DFT results

| Compound | Symmetry | Case | Functional | Remark | Result |
|---|---|---|---|---|---|
| Nb2VBi | P4/mmm | - | OFR2 | - | density of states within about 0.4 eV of the Fermi level 0.713 states/eV per atom |
| In2SnPb | F222 | - | PBEsol+D3(BJ) | - | density of states within about 0.4 eV of the Fermi level 0.493 states/eV per atom |
| Y2Ir3Ga | R-3m | - | PBEsol+U | - | density of states within about 0.4 eV of the Fermi level 0.642 states/eV per atom |
| V2CrMo2 | I4mm | - | r2SCAN meta-GGA | - | density of states within about 0.4 eV of the Fermi level 0.673 states/eV per atom; highest zone-centre vibration of the computed cell 316.5 cm⁻¹; energy of mixing from V2Cr3 and V2Mo3 in the I4/mmm structure 26.63 meV/atom |
| Mn9Co2Pt | P-3m1 | - | AM05 | - | density of states within about 0.4 eV of the Fermi level 1.384 states/eV per atom |
| HfTaPdSi2 | Cm | - | BEEF-vdW | - | density of states within about 0.4 eV of the Fermi level 0.348 states/eV per atom; energy of mixing from Hf2PdSi2 and Ta2PdSi2 in the Immm structure -16.38 meV/atom |
| Ba4Mg2PtAuSn4 | Imm2 | - | SOGGA11 | - | density of states within about 0.4 eV of the Fermi level 0.648 states/eV per atom |
| CuAg2 | Fmmm | - | r2SCAN+D3(BJ)+SOC | doubtful: the cells may differ in a second way, such as a distortion that only some of them made, so their differences needn't come from the stated change | density of states within about 0.4 eV of the Fermi level 0.261 states/eV per atom |
| Ga2AlN2Sb | Cm | - | HISS+SOC | - | density of states within about 0.4 eV of the Fermi level 0.142 states/eV per atom |
| HfMoGe | Pnma | -1% (010) biaxial strain | r2SCAN meta-GGA | - | density of states within about 0.4 eV of the Fermi level 0.405 states/eV per atom; energy relative to the unstrained cell 2.712 meV/atom; mean in-plane stress, positive in tension -2.637 GPa |
| Pt2CuGa | Fmmm | - | HSE06 hybrid DFT | - | density of states within about 0.4 eV of the Fermi level 0.184 states/eV per atom |
| Au3Ga3S3Te2Se | P31m | - | r2SCAN+D3(BJ) | - | density of states within about 0.4 eV of the Fermi level 0.344 states/eV per atom |
| ScAgGa | Cmcm | - | GGA-PBEsol | - | density of states within about 0.4 eV of the Fermi level 0.674 states/eV per atom |
| Sn3Ge2Te10 | P-3m1 | - | r2SCAN+rVV10 | doubtful: it relaxed to a cell whose proportions differ from the given one's by over 8% | density of states within about 0.4 eV of the Fermi level 0.490 states/eV per atom |
| Ba3Lu2O7 | I4/mmm | - | DFT-LDA | - | density of states within about 0.4 eV of the Fermi level 0.923 states/eV per atom |
| YMg5Pd3Zn3 | Imm2 | - | GGA-PBEsol | - | density of states within about 0.4 eV of the Fermi level 0.393 states/eV per atom |
| beta-Nb2N | - | - | HSE06 hybrid DFT | - | density of states within about 0.4 eV of the Fermi level 0.316 states/eV per atom |
| CaF2-type CoSi2 | - | - | GAM | - | density of states within about 0.4 eV of the Fermi level 0.305 states/eV per atom |
| La6As2SbBiP2 | C2/m | - | r2SCAN meta-GGA | - | density of states within about 0.4 eV of the Fermi level 0.107 states/eV per atom; highest zone-centre vibration of the computed cell 227.9 cm⁻¹; energy of mixing from La6As2SbBi3 and La6As2SbP3 in the C2/m structure 37.02 meV/atom |
| ZrTi3N2 | Imma | at p = 8 GPa | r2SCAN+D3(BJ) | - | density of states within about 0.4 eV of the Fermi level 0.465 states/eV per atom |
| Hf3Zr5S4 | Cm | - | r2SCAN meta-GGA | - | density of states within about 0.4 eV of the Fermi level 0.358 states/eV per atom; highest zone-centre vibration of the computed cell 361.3 cm⁻¹; energy of mixing from Zr2S and Hf2S in the P-3m1 structure 2.853 meV/atom |
| VAu2 | Cmcm | - | GGA-PBEsol | - | density of states within about 0.4 eV of the Fermi level 0.945 states/eV per atom; largest spin moment on one atom 1.876 μB |
| Sc6Sn2SiTe3 | C2/m | - | revTPSS | - | density of states within about 0.4 eV of the Fermi level 0.318 states/eV per atom |
| CaFeOS | Cmc21 | on the lattice of CaCoOS | DFT-LDA | - | density of states within about 0.4 eV of the Fermi level 0.683 states/eV per atom; largest spin moment on one atom 2.870 μB |